amorphous SiO2 with 4.1×10¹⁴ OH/cm², (cyclopentadienyl)indium adsorbed on a full inhibitor layer of (dimethylamino)trimethylsilane (bound by SiMe3(NMe2) + H* → SiC3H9* + C2H7N; 2.8 per nm²), less one molecule per cell,, simulation cell cross-section 1.45 nm² | transition-state theory on optB88-vdW//r2SCAN+rVV10 (remark: not checked against measurements; one patch of a glass that a learned potential made; the slab has a lower form; with estimated vibrations) | Arrhenius activation energy of molecular desorption (250 °C): 0.65 eV | log10 of the rate constant of molecular desorption in s⁻¹ (150 °C): 8.4 | log10 of the rate constant of molecular desorption in s⁻¹ (250 °C): 9.9 | log10 of the rate constant of molecular desorption in s⁻¹ (350 °C): 10.9